Computed values

crystal & symmetry & case & method & remark & result & experiment \\
\hline
tetragonal NaLiCuPS₄ & No. 82 & biaxial ε∥ = -0.8%, (001) plane & DFT-PBEsol & - & lowest optical phonon at the zone centre (negative if imaginary) 64.10 cm⁻¹; mean electronic relative permittivity 5.744; long-wavelength refractive index (mean over directions) 2.397; birefringence (extraordinary less ordinary index) 0.020 & - \\
orthorhombic Sb2Se3 & Pnma & -3% biaxial strain in the (010) plane & HSE06+D3 & - & lowest optical phonon at the zone centre (negative if imaginary) 18.42 cm⁻¹ & - \\
ZrTiLiIn & P4mm & - & DFT-PBEsol & - & lowest optical phonon at the zone centre (negative if imaginary) 133.1 cm⁻¹ & - \\
rhombohedral Ba₂SrMn₂O₈ & No. 166 & biaxial ε∥ = -1.5%, (0001) plane & hybrid DFT (HSE06) & - & lowest optical phonon at the zone centre (negative if imaginary) -52.32 cm⁻¹ & - \\
monoclinic LuTaSe₄ & No. 13 & - & PET-OMat-S (machine-learned potential) & - & lowest optical phonon at the zone centre (negative if imaginary) 43.63 cm⁻¹ & - \\
L12 FePt₃ & No. 221 & - & hybrid DFT (HSE06) & not the ground state & lowest optical phonon at the zone centre (negative if imaginary) 114.2 cm⁻¹ & - \\
hexagonal Hf₂SiO & No. 194 & biaxial ε∥ = +1%, (0001) plane & PET-OMat-S (machine-learned potential) & - & lowest optical phonon at the zone centre (negative if imaginary) 55.88 cm⁻¹ & - \\
tetragonal LiZn₂GaSe₄ & No. 121 & - & DFT-PBEsol & - & lowest optical phonon at the zone centre (negative if imaginary) 67.62 cm⁻¹; mean electronic relative permittivity 6.722; long-wavelength refractive index (mean over directions) 2.593 & - \\
Li2HfBr2I4 & C2/m & - & DFT-PBEsol & - & lowest optical phonon at the zone centre (negative if imaginary) 14.49 cm⁻¹; mean electronic relative permittivity 4.230; long-wavelength refractive index (mean over directions) 2.057 & - \\
Y4HfZrN6 & C2/m & -3.6% biaxial strain in the (001) plane, other dimensions held & DFT-PBEsol & - & lowest optical phonon at the zone centre (negative if imaginary) 146.2 cm⁻¹ & - \\
rhombohedral KN₃ & No. 166 & - & DFT-PBEsol & - & lowest optical phonon at the zone centre (negative if imaginary) 127.4 cm⁻¹; mean electronic relative permittivity 2.239; long-wavelength refractive index (mean over directions) 1.496; birefringence (extraordinary less ordinary index) 0.386 & KN3 (I4/mcm): electronic permittivity 2.3, size of the birefringence 0.14 (at 589 nm, approximate value) \\
tetragonal RhCu₂Ga & No. 123 & +3% [110] uniaxial strain & hybrid DFT (HSE06) & - & lowest optical phonon at the zone centre (negative if imaginary) 141.7 cm⁻¹ & - \\